We ran r2SCAN on r2SCAN+rVV10 geometries on a free-standing (001) film of 6 cation layers cut from polar orthorhombic (Pca21) HfO2 (polar axis c, with 2 HF taken up on each face per 26 Å² cell, faces named by its polarization as cut) (remark: not checked against measurements; the film left that phase as it relaxed, and what it became depends on the search; rough, as the bare film leaves this phase) and found that its energy change from the bare film (per HF taken up, negative if favorable) is -2.205 eV.
When a vacuum-separated ZrO2 (001) slab containing 6 cation planes and constructed from the non-centrosymmetric orthorhombic structure (space group Pca2_1) (polar axis along c, NH substituted for O, 1 per face per 27 Å² cell, face polarity as cut) is calculated with r2SCAN on r2SCAN+rVV10 geometries (remark: not checked against measurements; the film left that phase as it relaxed, and what it became depends on the search; rough, as the bare film leaves this phase), the energy change from the bare film (per O replaced by NH, taking up NH3 and giving off H2O, negative if favorable) is 0.900 eV.
When a free-standing (112) film of 8 cation layers cut from tetragonal (P42/nmc) Hf0.5Zr0.5O2 (indexed on a 3.6 × 3.6 × 5.2 Å cell, Hf and Zr in alternate planes, with 1 HF taken up on each face per 37 Å² cell) is calculated with one-shot HSE06 on r2SCAN+rVV10 orbitals and geometries (remark: not checked against measurements; it may have no barrier to the lower form; rough, as the bare film leaves this phase; only metastable), the energy change from the bare film (per HF taken up, negative if favorable) is -2.397 eV.